Computed values

When Si3N4 (amorphous) is measured, the electron mass is 0.5 m_e (film, approximate value). With GFN1-xTB (tight binding), we obtain for γ-Si3N4 (Fd-3m) (under 4 GPa pressure) an effective mass of electrons of 1.07 m_0.

With PBEsol, we obtain for AlBN2 (Cm) (+1.5% uniaxial strain along [010]) an effective mass of electrons of 0.78 m_0.

Calculations on RbSO2F (P2_1/m) with PBEsol+D3 (remark: doubtful) yield an effective mass of electrons of 1.83 m_0.

With GLLB-SC, we obtain for the niobium tin oxide Nb2SnO6 (P-3m1) (under 6 GPa pressure) (remark: doubtful) an effective mass of electrons of 2.14 m_0.

Calculations on ordered Cd0.5Zn0.5Ge2O5 (Amm2) (ε_biax = -2.4% in the (001) plane, all other strains zero) with LDA yield an effective mass of electrons of 0.24 m_0.

With PBE, we obtain for SnGeS2 (Pmn21) an effective mass of electrons of 0.36 m_0.

Calculations on the magnesium indium aluminum oxide MgInAlO4 (R3m) ([0001] axis strained uniaxially by -2.4%) with PBEsol yield an effective mass of electrons of 0.30 m_0.

Calculations on Cu2PbO2 (C2/c) with SCAN yield an effective mass of electrons of 0.41 m_0.

Calculations on ScNbO4 (P-4m2) with PBEsol (remark: doubtful) yield an effective mass of electrons of 0.60 m_0.

Calculations on YSiGeNbS8 (I-4m2) with LDA yield an effective mass of electrons of 0.27 m_0.

With PBE, we obtain for ordered ScGa0.5Al0.5O3 (P-6m2) an effective mass of electrons of 0.58 m_0.

With LDA, we obtain for ordered GeS0.25Se1.75 (C2) an effective mass of electrons of 0.43 m_0.

Calculations on ordered AlAs0.25Sb0.75 (R3m) with PBEsol yield an effective mass of electrons of 0.10 m_0.

Calculations on the zirconium tin carbide ZrSn3C4 (P-43m) ([001] axis strained uniaxially by +1.5%) with LDA yield an effective mass of electrons of 0.39 m_0.

In the lab, unstrained SiC (phase not stated) shows an electron mass of 0.6 m_e. Calculations on 33R-SiC (R3m) (-3% [1-100] uniaxial strain, lateral dimensions fixed) with GFN1-xTB (tight binding) yield an effective mass of electrons of 0.57 m_0.

With r2SCAN, we obtain for GeTiO4 (P6_3mc) an effective mass of electrons of 4.24 m_0.